{"compound": "AuCu3-type YbSn3", "method": "r²SCAN", "mean atoms-in-molecules (AIM) charge on Yb [e]": 1.32, "mean atoms-in-molecules (AIM) charge on Sn [e]": -0.44}
{"compound": "Ho1 Mn2 O5", "space_group": "Pbam, No. 55", "method": "r2SCAN+U", "elastic constant C44 [GPa]": 103, "elastic constant C55 [GPa]": 89.7, "elastic constant C66 [GPa]": 83.1}